{"formula": "B2 CuZn", "xc": "RPA on RPBE's orbitals, for r²SCAN+rVV10's lowest face", "surface energy in the random phase approximation [J m⁻²]": 1.47}
{"formula": "YCo3Si2", "sg": "P6/mmm", "case": "(11-21) surface, no spin", "xc": "DFT-r2SCAN", "work function [eV]": 4.27}
{"formula": "Sc2InS", "sg": "P63/mmc", "case": "(10-10) surface", "xc": "r²SCAN+rVV10", "work function [eV]": 3.43}
{"formula": "Ag₃BiSe₄", "sg": "P2₁/c", "xc": "a fit to the RPA's screening (on r²SCAN's bands)", "screening parameter μ [Å⁻¹]": 1.23}
{"formula": "Hf₄S", "sg": "P2/c", "case": "He at an interstitial site", "xc": "DFT-r2SCAN", "remark": "in a cell of 20 atoms", "binding energy for single-He insertion [eV]": -2.39, "volume occupied by a single inserted He atom [Å3]": 7.1}
{"formula": "MgCo", "sg": "Fd-3m", "case": "(111) surface", "xc": "DFT-r2SCAN", "E_surf [J m⁻²]": 1.15}
{"formula": "ZnRu₂O₆", "sg": "P4₂/mnm", "xc": "DFT-r2SCAN", "highest magnetic moment on any atom [μB]": 1.25, "net magnetization [T]": 0.00, "E(lowest non-FM order) − E(FM) [meV per magnetic atom]": -167}
{"formula": "Ti2TaSi2", "sg": "P4/mbm", "case": "(001) surface", "xc": "DFT-r2SCAN", "remark": "on the Ti side of (001), O next to Ti, H to Ta and Ti", "r2SCAN dissociative adsorption energy of H₂O (adjacent fragments) [eV]": -3.70}
{"formula": "Ag₄HgGe₂S₇", "sg": "Cc", "case": "gap: HSE06, wavelength: 589, thickness: 500", "xc": "r²SCAN with independent particles and HSE06's gap", "spread in the absorption edge across light polarizations [eV]": 0.10, "linear absorption coefficient at a wavelength of 589 nm [per μm]": 5.24, "photovoltaic efficiency limit for an absorber thickness of 500 nm [%]": 27.3, "ion-clamped dielectric constant within the independent-particle approximation (IPA)": 6.58}
{"formula": "Sm2Au2Hg", "sg": "P4/mbm", "xc": "r²SCAN+rVV10", "bulk elastic modulus [GPa]": 89}
{"formula": "Sr₇Cu₈MgO₁₆", "sg": "C2/m", "xc": "r²SCAN+U", "shear modulus [GPa]": 38, "tensile modulus [GPa]": 103}
{"formula": "Sc3Ir2Cu", "sg": "P-3m1", "xc": "DFT-r2SCAN", "magnetization M [μB per atom]": 0.00}
{"formula": "SrCu₇O₁₂(110) surface", "sg": "Im-3", "xc": "DFT-r2SCAN", "r²SCAN ΔE_ads(O) [eV]": 2.74, "OH adsorption energy (r2SCAN) [eV]": 0.87, "ΔE(O*) − ΔE(OH*) computed with r2SCAN [eV]": 1.88}
{"formula": "PaFeAl", "sg": "C2/m", "xc": "DFT-r2SCAN", "mean energy for a set of vacant lattice sites [eV]": 2.19}
{"formula": "Ag₂BeSiTe₄", "sg": "I-4", "xc": "HSE06+D3", "computed band-gap energy [eV]": 1.81}
{"formula": "Cd₁₂Zn₃SnS₁₆", "sg": "I-43m", "xc": "r²SCANh", "magnetization M [μB per atom]": 0.00}
{"formula": "Nb₂Si", "sg": "I4/mcm", "xc": "DFT-r2SCAN", "magnetization M [μB per atom]": 0.00}
{"formula": "ordered Sc₀.₁₂₅Ga₀.₈₇₅N", "sg": "Cm", "case": "H at an interstitial site", "xc": "the study of a defect in DD-RSH-CAM (with r²SCAN's lattice and size correction)", "DD-RSH-CAM donor ionization energy [eV]": 0.33, "DD-RSH-CAM acceptor ionisation energy of the defect, measured from the valence band edge [eV]": 3.43, "DD-RSH-CAM depth of the defect's deepest level from the nearer band edge [eV]": 0.33, "DD-RSH-CAM formation energy of H_i⁺ at the VBM referenced to H₂ gas [eV]": -1.24}
{"formula": "In₁₇RuSe₂₇", "sg": "P1", "xc": "r²SCAN+rVV10", "remark": "the magnetic order is undecided", "highest magnetic moment on any atom [μB]": 0.71, "net magnetization [T]": 0.00, "E(lowest non-FM order) − E(FM) [meV per magnetic atom]": -1}
{"formula": "TaNi₆Al(20-21) surface", "sg": "P6₃/mmc", "case": "no spin", "xc": "DFT-r2SCAN", "E_surf [J m⁻²]": 2.72}
{"formula": "Zn₄O(AsO₄)₂", "sg": "P2₁/c", "xc": "DFT-r2SCAN", "electronic dielectric permittivity εel (r2SCAN meta-GGA)": 3.54}
{"formula": "Sm₂CoGa₈", "sg": "P4/mmm", "xc": "DFT-r2SCAN", "density [g/cm³]": 7.57, "ΔE vs. competing phases [meV atom⁻¹]": 44, "D(EF) [per eV per atom]": 0.35}
{"formula": "Zr₆Sb₂N", "sg": "C2/m", "xc": "DFT-r2SCAN", "heat of formation [eV/atom]": -0.91}
{"formula": "ThRu₃B₂(11-21) surface", "sg": "P6/mmm", "xc": "DFT-r2SCAN", "E_surf [J m⁻²]": 2.04}